Simulation summary

Task: estimate the r2SCAN+rVV10 result for TiCuH [No. 129].
Answer: net magnetization 0.0 μ_B/atom

Task: estimate the r2SCAN meta-GGA result for a (0 0 1)-oriented Na2Zr6Ta3C6O6 surface [No. 12].
Answer: specific surface energy 0.6 J m-2

Q: What does r2SCAN meta-GGA give for CoMn2Rh3O8 [No. 166]?
A: The shear modulus G is 57 GPa and the E-modulus is 156 GPa.

Task: estimate the r2SCAN+rVV10 result for CsGa(SeO4)2 [No. 12].
Answer: bulk elastic modulus 38 GPa

Q: What does r2SCAN meta-GGA give for the (210) surface of HfMnSi [Pnma]?
A: The work function φ is 4.4 eV.

Q: What does r2SCAN meta-GGA give for a (1 0 0)-oriented NiPt surface [No. 227]?
A: The specific surface energy is 2.1 J m-2.

Q: What does HSE06 hybrid DFT give for Rb5AgRh4I18 [No. 156]?
A: The calculated minimum direct band gap is 0.65 eV and the calculated electronic band gap Eg with SOC included is 0.43 eV.

Q: What does G0W0 from r2SCAN give for DyICl2 [No. 12] (remark: 4f levels left out)?
A: The calculated smallest vertical QP gap minus fundamental QP gap (G₀W₀ without e–h interaction) is 0.20 eV.

Task: estimate the HSE06 hybrid DFT result for ordered TiRu2Sn0.4Si0.6 [No. 12].
Answer: calculated electronic band gap 0.8 eV

Task: estimate the r2SCAN meta-GGA result for the Vac_N (q = 0) defect in NaCa2CoN3 [No. 63].
Answer: total magnetic moment change ΔM upon vacancy formation 1 μB

Task: estimate the r2SCAN meta-GGA result for GdAg9Au17 [No. 44].
Answer: enthalpy of formation -0.1 eV atom⁻¹

Task: estimate the r2SCAN meta-GGA result for K2GdBr5 [No. 62].
Answer: shear modulus G 11 GPa and E-modulus 27 GPa

Task: estimate the r2SCAN meta-GGA result for Mg2As2O7 [No. 14].
Answer: bulk elastic modulus 98 GPa

Q: What does RPBE give for a (0 0 1)-oriented Th4Ge3Bi surface [No. 47] (remark: on the ThGe side of (001), N next to Th, H to Ge and Th)?
A: The RPBE activation energy for NH3 dissociation from the gas phase is 0.22 eV, the activation barrier Ea for NH3(ads) dissociation calculated with the RPBE functional is 0.98 eV, the RPBE transition-state energy for NH3 dissociation is 0.22 eV and the DFT-RPBE energy of side-by-side NH3 dissociation products is -0.47 eV.

Q: What does r2SCAN meta-GGA give for a (1 0 0)-oriented ordered TiRu2Sn0.5Si0.5 surface [No. 123] (remark: may be polar)?
A: The specific surface energy is 2.4 J m-2.

Task: estimate the GW (G0W0 from r2SCAN) result for TlHfO(AsO4) [No. 33] (start: r²SCAN).
Answer: calculated electronic band gap 6.1 eV

Q: What does r2SCAN+rVV10 give for wurtzite ZnO [P63mc]?
A: The bulk elastic modulus is 154 GPa.
Experimentally, ZnO (P63mc) has a bulk modulus of 142.6 GPa (zincite, single crystal, 298 K, adiabatic, constant electric field).

Task: estimate the r2SCAN meta-GGA result for BaSc31S32 [No. 123].
Answer: shear modulus G 56 GPa and E-modulus 142 GPa

Task: estimate the DFT (PBEsol) result for LiTaAl2 [No. 123].
Answer: volume 15 Å³/atom

Q: What does r2SCAN meta-GGA give for Pt2InSb [No. 187]?
A: The shear modulus G is 46 GPa and the E-modulus is 125 GPa.

Q: What does r2SCAN+rVV10 give for BaIn2Se2 [No. 166]?
A: The net magnetization is 0.0 μ_B/atom.

Task: estimate the r2SCAN meta-GGA result for the (10-10) surface of ErScBi2 [P-3m1] (remark: on (10−10), N next to Er and Sc, H to Bi).
Answer: r²SCAN co-adsorption energy of adjacent NH3 fragments -1.28 eV

Q: What does r2SCAN meta-GGA give for LiTa3Os4 [P4/mmm]?
A: The volume is 15 Å³/atom.

Task: estimate the r2SCAN meta-GGA result for a (1 3 2)-oriented Hf3Pt3CuInSn2 surface [No. 44].
Answer: specific surface energy 1.7 J m-2